| Compound | Space group | System | Method | Remark | Result |
|---|---|---|---|---|---|
| ZrNbCGe(112̄0) | P3̄m1, #164 | 6.5 Å film | DFT-HSE06 | - | density of states N(E) averaged over approximately EF ± 0.2 eV 0.422 states/eV per atom |
| MnAl(101) | P4/mmm, #123 | 8.5 Å film | HISS | - | density of states N(E) averaged over approximately EF ± 0.2 eV 0.274 states/eV per atom; spin polarization ratio near the Fermi energy -22.05 %; largest on-site spin moment 4.047 μ_B |
| GdCd₃(101̄0) | P6₃/mmc, #194 | 11.4 Å film | PBEsol+SOC | doubtful | density of states N(E) averaged over approximately EF ± 0.2 eV 1.220 states/eV per atom |
| Ni₈Sn₂Sb(001) | Immm, #71 | 16.4 Å film | DFT-r2SCAN | - | density of states N(E) averaged over approximately EF ± 0.2 eV 0.741 states/eV per atom |